Calculated properties

compound & space group & measured & method & result \\
\hline
SmSbS & P4/nmm, #129 & - & r2SCAN meta-GGA & mass density 6.78 g/cc; E$_{compound}$ − E$_{competing}$ phases -25 meV per atom; total DOS at the Fermi energy 0.07 per eV per atom \\
α-ZnP2O6 & C2/c & ZnP2O6 (amorphous): density 2.88 g/cm³ (melt-quenched glass) & r2SCAN meta-GGA & mass density 3.63 g/cc; E$_{compound}$ − E$_{competing}$ phases -37 meV per atom; energy of cohesion 5.01 eV per atom \\
hexagonal B2 Pr1 Ru3 & P6/mmm & - & r2SCAN meta-GGA & mass density 9.54 g/cc; E$_{compound}$ − E$_{competing}$ phases 52 meV per atom; total DOS at the Fermi energy 0.61 per eV per atom \\
beta-SrNH & - & - & optB86b-vdW & mass density 4.15 g/cc; E$_{compound}$ − E$_{competing}$ phases -106 meV per atom \\